First-principles data

[r²SCAN] Mg5Ga4Ge (P4/mmm): elastic tensor component C11 = 84.0 GPa, elastic tensor component C12 = 30.5 GPa, elastic tensor component C13 = 43.7 GPa, elastic tensor component C33 = 98.7 GPa, elastic tensor component C44 = 21.6 GPa, elastic tensor component C66 = 29.0 GPa
[r²SCAN] Cs2Co3S4 (Ibam): max. atomic-sphere spin moment m_s = 2.26 μ_B, energy of the most stable non-altermagnetic spin configuration with respect to the most stable altermagnetic one = -70 meV per magnetic atom